First-principles data

Compound & Space group & Case & Method & Remark & Result \\
\hline
GdPdSb & P63mc & (10-10) surface, 15.8 Å film & r²SCAN & - & density of states within about 0.2 eV of the Fermi level 0.197 states/eV per atom; spin polarisation near the Fermi level 70.22 %; largest spin moment on one atom 7.109 μB \\
WPd7 & I4/mmm & Cu substituting for Pd (next to 8 Pd and 4 W), 14.3% Cu & r²SCAN+SOC & - & density of states within about 0.4 eV of the Fermi level 0.836 states/eV per atom \\
Zn2Ga3Al6 & R-3m & - & LDA & - & density of states within about 0.4 eV of the Fermi level 0.364 states/eV per atom \\
AuCu$_{3}$ & I4/mmm & cadmium-for-copper substitution (site 1 of 2), 1 of 24 replaced & GGA-PBEsol & - & substitution energy 0.2 eV \\
(110) LaYAuZn surface & P4mm & 5.1 Å thick & HSE & - & work function 3.0 eV \\
Si$_{4}$C & I4$_{1}$/amd & phosphorus-for-silicon substitution (next to 2 C), 1 of 40 replaced & r²SCAN & - & substitution energy 0.7 eV \\
Hf2TaMoSi2 & Pmc21 & Zr substituting for Ta, 1 in 4 & GGA-PBEsol & - & density of states within about 0.4 eV of the Fermi level 0.372 states/eV per atom \\
Pt2In3 & P-3m1 & Pd substituting for Pt, 1 in 18 & r²SCAN & - & density of states within about 0.4 eV of the Fermi level 0.219 states/eV per atom \\
ZrCuGeAs & P4/nmm & Ni substituting for Cu, 1 in 8 & r²SCAN+rVV10 & - & density of states within about 0.4 eV of the Fermi level 0.198 states/eV per atom \\
NiCuAl3 & R3m & neutral Cu-on-Ni antisite, 35-atom cell, from the pure elements & HSE & doubtful: it includes the strain energy of another functional's geometry & formation energy 0.7 eV \\
Mg2ZnS2Se & Cmc21 & - & HSE & - & volume 23 Å³ per atom \\
Sr$_{4}$Sb$_{3}$ & I-43d & neutral antimony-on-strontium antisite, supercell of 28 atoms, under strontium-rich conditions & PBEsol+D3(BJ) & doubtful: it includes the strain energy of another functional's geometry & formation energy 4.4 eV \\
Rb$_{3}$HCl$_{2}$ & - & thin (11-20)-oriented layer, film thickness ~9 Å, {110}-oriented with respect to the parent cubic axes, K in place of the outermost Rb & GGA-PBEsol & - & height between the outermost atoms 6.817 Å; distance from a replaced site to the nearest atom of the rest of the film 3.017 Å \\
TiMnCoGe & F-43m & - & MACE-MPA-0 (machine-learned potential) & - & volume 12 Å³ per atom \\
SnGeSi$_{4}$ & P3m1 & - & GGA-PBEsol & - & density of states within about 0.4 eV of the Fermi level 0.104 states/eV per atom \\
BaSrPt & P3m1 & - & rev-vdW-DF2 & doubtful: it includes the strain energy of another functional's geometry & formation energy -0.6 eV per atom \\